Computed values

At the HISS level, Co<sub>4</sub>Ge (C2/c, #15) (spin polarization neglected) shows a density of states N(E) averaged over approximately E<sub>F</sub> ± 0.2 eV of 0.461 states/eV per atom.